DFT results

compound	space group	case	method	remark	result	experiment
orthorhombic Ga₂MgGeN₄	Pmn2₁	(230) surface plane	r2SCAN	-	surface formation energy 1.8 J/m^2	-
tetragonal Ag₃InGa₂Se₆ (silver indium gallium selenide)	I4̄	-	HSE06+D3	-	total magnetic moment per atom 0.0 μB/atom	-
Mg3In2Cl8	C2/m	-	evGW0 from r2SCAN	-	evGW0 direct band gap 6.37 eV	-
Ni3Pt4	I4/mmm	(107) surface	r2SCAN	-	surface formation energy 1.8 J/m^2	-
K4SCl2	I41/amd	-	DD-r2SCANH	-	DD-r2SCANH minimum direct gap minus fundamental gap 0.08 eV	-
monoclinic Ag₂MgMnO₄ (silver magnesium manganese oxide)	P2/m	neutral manganese vacancy defect (v_Mn), μ_Mn at the Mn-rich limit	r2SCAN+U	-	formation energy 9.3 eV	-
monoclinic SnCdCu₂Te₂Se₂	C2	-	HSE06	-	calculated band gap Eg 0.7 eV	-
monoclinic Fe-Ga-Al compound Fe₆Ga₂Al	C2/m	-	r2SCAN	-	total magnetic moment per atom 1.7 μB/atom	-
orthorhombic ZnHfN₂ (zinc hafnium nitride)	Pna2₁	-	r2SCAN+rVV10, averaged at 300 K	-	average effective mass of holes 1.91 m₀	-
monoclinic Ti₅MoN₆ (titanium molybdenum nitride)	C2/m	-	r2SCAN	-	total magnetic moment per atom 0.0 μB/atom	-
GeSi3O8	Immm	-	HSE06	-	calculated Eg^dir 6.05 eV; calculated band gap including spin-orbit coupling 6.05 eV	-
orthorhombic TaTe₅ (tantalum telluride)	Cmcm	-	r2SCAN+D4	-	shear modulus G 10 GPa; E 27 GPa	-
rhombohedral ordered ZnSe₀.₇₅S₀.₂₅	R3m	fluorine interstitial defect (Fᵢ)	r2SCAN, against HSE06's band edges	-	donor CTL below the CB minimum 2.33 eV; acceptor transition level relative to the valence band maximum 0.14 eV; min(ET − EV, EC − ET) for the deepest defect level 0.14 eV	-
orthorhombic Fe-Ir compound Fe₅Ir₇	Cmmm	-	r2SCAN	-	total magnetic moment per atom 0.2 μB/atom	-
Sr3Bi2Se6	R-3m	-	r2SCAN+rVV10	-	total magnetic moment per atom 0.0 μB/atom	-
monoclinic Zr₂V₂C₃ (zirconium vanadium carbide)	C2/m	copper interstitial defect (Cuᵢ)	r2SCAN	-	single-atom copper binding energy in the host -2.18 eV; V(host + one Cu atom) − V(host) 12.2 Å³; ΔM_tot of the cell on adding one Cu atom 0.00 μ_B	-
CsSnI3	Pnma	-	HSE06	-	total magnetic moment per atom 0.0 μB/atom	-
triclinic Ba₁₇CdCr₁₂S₃₆ (barium cadmium chromium sulfide)	P1	-	r2SCAN	-	cell volume per atom 24 A^3/atom	-
1T-VS₂	-	-	r2SCAN+rVV10	-	sliding energy barrier 3.11 meV/Å^2; interlayer slip barrier (harder-to-shear interface if there are two) 3.11 meV/Å^2	-
cubic Dy-Al compound DyAl	Pm3̄m	(210) surface plane	r2SCAN	-	surface formation energy 1.4 J/m^2	-
orthorhombic Ac-Cd-In compound Ac₃Cd₂In₃	Cmcm	-	r2SCAN	-	cell volume per atom 32 A^3/atom	-
hexagonal Hf₂GaN (hafnium gallium nitride)	P6₃/mmc	-	HSE06	-	total magnetic moment per atom 0.0 μB/atom	-
rhombohedral ZrSnF₆ (zirconium tin fluoride)	R3̄	-	r2SCAN	-	ρ 3.23 g cm⁻³; formation energy with respect to competing phases 80 meV/atom; energy of cohesion 5.11 eV per atom	ZrSnF6 (phase not stated): density = 4.21 g/cm³ (298 K)
hexagonal MnAl₂Si (manganese aluminum silicide)	P6₃/mmc	-	r2SCAN+rVV10	-	cell volume per atom 14 A^3/atom	-
Ti6SiC4	P63/mmc	-	r2SCAN	-	total magnetic moment per atom 0.0 μB/atom	-
monoclinic In₁₅Ag₁₆SbSe₁₆S₁₆	C2	element: Sb	a learned potential, harmonic, on a structure that the potential relaxed and DFT didn't	-	MLIP-predicted lowest ω_opt(Γ) (< 0 if imaginary) 7 cm⁻¹; highest Γ-point phonon frequency without LO-TO splitting (machine-learning potential) 344 cm⁻¹; minimum phonon frequency over cell-doubling q-points with a machine-learned interatomic potential (negative values denote imaginary frequencies) 4 cm⁻¹; imaginary soft-mode frequency from an ML potential (most negative value, 0 if none) 0 cm⁻¹; MLIP maximum phonon frequency 347 cm⁻¹; first moment of the normalised phonon DOS from a machine-learned potential 151 cm⁻¹	-
trigonal Ti₅Na₄O₁₂	-	-	r2SCAN	-	formation enthalpy -3.0 eV per atom	-
orthorhombic Ho-Tl compound Ho₃Tl₅	Cmcm	-	r2SCAN	-	shear modulus G 23 GPa; E 63 GPa	-
monoclinic LiYI₄ (lithium yttrium iodide)	P2/c	-	r2SCAN	-	formation enthalpy -1.5 eV per atom	-
orthorhombic CsYHgSe₃ (cesium yttrium mercury selenide)	Cmcm	-	HSE06+D3	-	formation enthalpy -1.5 eV per atom	-
Pr3Re2O9	P-1	-	HSE06	without LO-TO splitting	maximum zone-center phonon frequency (no LO-TO splitting) 798 cm⁻¹	-
triclinic AgZr₁₅O₃₂ (silver zirconium oxide)	P1	(111) surface plane	r2SCAN	-	surface formation energy 1.3 J/m^2	-